Formula; Space group; Functional; Remark; ΔH_f [eV per atom]
Y2ScAlO6; P4/mmm; GGA-PBEsol; -; -3.21
Ti4CN2; I4/mmm; r2SCAN meta-GGA; -; -1.49
Ca3CrMnO6; R-3c; PBE+U; -; -2.78
MoReS₃Se; P3m1, trigonal; r2SCAN meta-GGA; doubtful: it includes the strain energy of another functional's geometry; -0.58
ordered Hf₀.₇₅Ti₀.₂₅O₂; P4̄m2, tetragonal; GGA-PBE; -; -3.27
Sc₃Al; P6₃/mmc, hexagonal; PET-OMAD-S (machine-learned potential); -; -0.28
MgCd2Cu3O6; P3m1; GGA-PBE; -; -0.94
GeSiCSn; Pmm2; GGA-PBEsol; -; 0.41